* Ag$_{2}$GeS$_{3}$ (Imm2): DFT (r2SCAN) gap slope with pressure 47.0 meV/GPa, calculated gap slope with log volume -2.65 eV, calculated least direct gap slope with log volume -2.28 eV, hydrostatic bulk modulus 56.5 GPa